formula	space group	functional	remark	elastic Debye temperature [K]
Ta₂Mo₉	P1̄	PBEsol	doubtful: it relaxed to a cell whose proportions differ from the given one's by over 8%	425.5